Calculated properties

* trigonal TaO₄Cl [#150]: r2SCAN+rVV10 formation energy per atom -1.59 eV per atom